We ran GGA-PBEsol on Sr₂FeAsO₆ (I4/m, #87) (spins ferromagnetic) (remark: doubtful: the gap is so narrow that the bands may be inverted) and found that its mean electron effective mass is 0.59 electron masses.